When the reaction Si-O + H2 → Si-H + H-O of one molecule with one Si-O bond in SiOCN (amorphous, 11 at% H, model formula Si40O40N18C10H14) (single typical site: bond length 1.62 Å, Si under attack with 3 O and 1 N neighbors, departing O with 2 Si neighbors and a bond angle of 120°) is calculated with r²SCAN+rVV10 (remark: this method missed its lab check on reaction energies; the glass is a bond-switching model; the attacked bond doesn't fully break), the free energy of reaction (each gas at 1 bar, 25 °C) is 2.27 eV, the free energy of reaction (each gas at 1 bar, 400 °C) is 2.76 eV and the free energy of reaction (each gas at 1 bar, 900 °C) is 3.41 eV.
When the reaction Si-CH3 + H2S → Si-SH + CH4 of one molecule with one Si-CH3 bond in hydrogenated amorphous silicon carbonitride (SiCN:H) with 39% H (modelled as Si36N22C28H54) (at one 1.85 Å bond picked as typical, with the attacked Si bonded to 1 H, 2 N and 1 C, and the leaving C to 3 H and 1 Si at angles of 110°, 111° and 111° to the bond) is calculated with r²SCAN+rVV10 (remark: this method missed its lab check on reaction energies; the glass is a bond-switching model), the free energy of reaction (each gas at 1 bar, with the by-product removed to the gas, 25 °C) is -0.71 eV, the free energy of reaction (each gas at 1 bar, with the by-product removed to the gas, 400 °C) is -0.62 eV and the free energy of reaction (each gas at 1 bar, with the by-product removed to the gas, 900 °C) is -0.48 eV.
When the reaction S-S + HF → S-F + H-S of one molecule with one S-S bond in amorphous-phase GeS2 (at one 2.05 Å bond picked as typical, with the attacked S bonded to 1 S and 1 Ge, and the leaving S to 2 S at an angle of 107° to the bond) is calculated with r²SCAN+rVV10 (remark: this method missed its lab check on reaction energies; a learned potential made the glass), the free energy of reaction (each gas at 1 bar, 25 °C) is 1.69 eV, the free energy of reaction (each gas at 1 bar, 400 °C) is 2.19 eV and the free energy of reaction (each gas at 1 bar, 900 °C) is 2.81 eV.
When the reaction Si-CH3 + H2O → Si-OH + CH4 of one molecule with one Si-CH3 bond in organosilicate glass (SiCOH) with two methyl groups to three Si (modelled as Si27C18O45H54) (at one 1.83 Å bond picked as typical, with the attacked Si bonded to 3 O and 1 C, and the leaving C to 3 H and 1 Si at angles of 108°, 111° and 113° to the bond) is calculated with r²SCAN+rVV10 (remark: this method missed its lab check on reaction energies; the glass is a bond-switching model), the free energy of reaction (each gas at 1 bar, with the by-product removed to the gas, 25 °C) is -1.25 eV, the free energy of reaction (each gas at 1 bar, with the by-product removed to the gas, 400 °C) is -1.17 eV and the free energy of reaction (each gas at 1 bar, with the by-product removed to the gas, 900 °C) is -1.06 eV.
When the reaction Si-CH3 + H2 → Si-H + CH4 of one molecule with one Si-CH3 bond in methyl-terminated OSG (SiCOH) with Me/Si ≈ 0.33 (Si30C10O55H30 cell) (one bond selected for low ETS, r = 1.83 Å, θ(Si–C–X) = 107°/112°/113°, nearest neighbors of attacked Si: 3 O and 1 C, of leaving C: 3 H and 1 Si) is calculated with r²SCAN+rVV10 (remark: this method missed its lab check on reaction energies; the glass is a bond-switching model), the free energy of reaction (each gas at 1 bar, with the by-product removed to the gas, 25 °C) is 0.01 eV, the free energy of reaction (each gas at 1 bar, with the by-product removed to the gas, 400 °C) is -0.04 eV and the free energy of reaction (each gas at 1 bar, with the by-product removed to the gas, 900 °C) is -0.05 eV.
When the reaction Si-O + NH3 → Si-NH2 + H-O of one molecule with one Si-O bond in phosphosilicate glass (PSG) with P:Si = 1:8 (Si32P4O74 model) (for one representative 1.61 Å Si–O bond, attacked Si coordinated by 4 O, leaving O by 2 Si, Si–O–Si angle 156°) is calculated with r²SCAN+rVV10 (remark: this method missed its lab check on reaction energies; the glass is a bond-switching model; other bonds change too; the attacked bond doesn't fully break), the free energy of reaction (each gas at 1 bar, 25 °C) is 1.38 eV, the free energy of reaction (each gas at 1 bar, 400 °C) is 2.06 eV and the free energy of reaction (each gas at 1 bar, 900 °C) is 2.92 eV.
We ran r²SCAN+rVV10 on the reaction Al-O + H2O → Al-OH + H-O of one molecule with one Al-O bond in amorphous Al3O3N (at one 1.72 Å bond picked as typical, with the attacked Al bonded to 3 O and 1 N, and the leaving O to 3 Al at angles of 109° and 144° to the bond) (remark: this method missed its lab check on reaction energies; a learned potential made the glass; other bonds change too; the search is unsure in glasses with a metal; the attacked bond doesn't fully break; includes a lasting rearrangement of the glass) and found that its free energy of reaction (each gas at 1 bar, 25 °C) is 1.48 eV, its free energy of reaction (each gas at 1 bar, 400 °C) is 2.15 eV and its free energy of reaction (each gas at 1 bar, 900 °C) is 3.00 eV.
We ran r²SCAN+rVV10 on the reaction Ti-O + H2O → Ti-OH + H-O of one molecule with one Ti-O bond in amorphous-phase TiO2 (local geometry of one bond selected for a low transition state: length 1.88 Å, Ti–O–Ti angles involving it 101° and 127°, 5 O nearest neighbours at the attacked Ti, 3 Ti at the leaving O) (remark: this method missed its lab check on reaction energies; a learned potential made the glass; other bonds change too; the search is unsure in glasses with a metal; the attacked bond doesn't fully break) and found that its free energy of reaction (each gas at 1 bar, 25 °C) is -0.06 eV, its free energy of reaction (each gas at 1 bar, 400 °C) is 0.56 eV and its free energy of reaction (each gas at 1 bar, 900 °C) is 1.35 eV.
When the reaction Si-C + H2 → Si-H + H-C of one molecule with one Si-C bond in amorphous SiC:H with a hydrogen content of 42 at.% (simulation cell Si40C44H60) (at one 2.1 Å bond picked for a low product, with the attacked Si bonded to 4 C, and the leaving C to 4 Si at angles of 98°, 109° and 128° to the bond) is calculated with r²SCAN+rVV10 (remark: this method missed its lab check on reaction energies; the glass is a bond-switching model), the free energy of reaction (each gas at 1 bar, 25 °C) is -0.23 eV, the free energy of reaction (each gas at 1 bar, 400 °C) is 0.30 eV and the free energy of reaction (each gas at 1 bar, 900 °C) is 1.01 eV.
We ran r²SCAN+rVV10 on the reaction Al-O + HBr → Al-Br + H-O of one molecule with one Al-O bond in amorphous-phase Al2O3 (local geometry of one bond selected for a low transition state: length 1.88 Å, Al–O–Al angles involving it 94° and 131°, 5 O nearest neighbours at the attacked Al, 3 Al at the leaving O) (remark: this method missed its lab check on reaction energies; a learned potential made the glass; other bonds change too; the search is unsure in glasses with a metal; the molecule falls apart with no barrier; the attacked bond doesn't fully break) and found that its free energy of reaction (each gas at 1 bar, 25 °C) is 0.54 eV, its free energy of reaction (each gas at 1 bar, 400 °C) is 1.14 eV and its free energy of reaction (each gas at 1 bar, 900 °C) is 1.92 eV.
When the reaction Hf-O + NH3 → Hf-NH2 + H-O of one molecule with one Hf-O bond in amorphous-phase HfSiO4 (single reaction site picked for a low TS: breaking bond 1.93 Å, first shell of attacked Hf 6 O, first shell of leaving O 2 Hf, angle at leaving atom 144°) is calculated with r²SCAN+rVV10 (remark: this method missed its lab check on reaction energies; a learned potential made the glass; other bonds change too; the search is unsure in glasses with a metal; the attacked bond doesn't fully break), the free energy of reaction (each gas at 1 bar, 25 °C) is -0.37 eV, the free energy of reaction (each gas at 1 bar, 400 °C) is 0.26 eV and the free energy of reaction (each gas at 1 bar, 900 °C) is 1.05 eV.
When the reaction P=O + H2O → P(OH)-OH of one molecule with one P=O bond in BPSG dielectric containing three boron and two phosphorus atoms per 14 silicon atoms (represented by Si28B6P4O75) (at one 1.45 Å bond picked as typical, with the attacked P bonded to O at 1.45, O at 1.57, O at 1.57 and O at 1.58 Å, and the double bond's O to P at 1.45 Å, the 1st of 2 such) is calculated with r²SCAN+rVV10 (remark: this method missed its lab check on reaction energies; the glass is a bond-switching model), the free energy of reaction (each gas at 1 bar, 25 °C) is 0.54 eV, the free energy of reaction (each gas at 1 bar, 400 °C) is 1.19 eV and the free energy of reaction (each gas at 1 bar, 900 °C) is 2.03 eV.
When the reaction B-C + HF → B-F + H-C of one molecule with one B-C bond in SiBCN (amorphous, 8 at% H, model formula Si28B24N54C8H10) (at one B–C bond (1.55 Å) chosen for its low-lying transition state, where the attacked B has 2 N and 1 C neighbors and the leaving C has 3 B and 1 Si, at 93°, 99° and 105° to the bond) is calculated with r²SCAN+rVV10 (remark: this method missed its lab check on reaction energies; the glass is a bond-switching model; this glass's gap and easiest reactions may be those of defects), the free energy of reaction (each gas at 1 bar, 25 °C) is -0.12 eV, the free energy of reaction (each gas at 1 bar, 400 °C) is 0.47 eV and the free energy of reaction (each gas at 1 bar, 900 °C) is 1.23 eV.